When the reaction O-InMe(dmp)* + H2O → O-In(OH)(dmp)* + CH4 (co-reactant's ligand exchange; following O-H* + InMe2(dmp) → O-InMe(dmp)* + CH4; the grafted In is bonded to one O of the surface; dmp = 3-dimethylaminopropyl) on (101)-oriented alpha-cristobalite SiO₂ with a silanol number of 4.9 OH/nm2 (all single silanols) (simulation cell of area 1.63 nm²) is calculated with transition-state theory on r²SCAN+rVV10 (remark: this method missed its lab check on barriers), the log10 k for the surface reaction of the adsorbed reactant (k in s⁻¹, 300 °C) is 2.3 and the log10 k for the surface reaction of the adsorbed reactant (k in s⁻¹, 400 °C) is 3.8.